* AuGeSe3 in P-1: r2SCAN+rVV10 theoretical lowest direct bandgap 1.41 eV
* Li2Ca2NdYF12(0001) surface in P3: r²SCAN surface energy σ 0.9 J m⁻²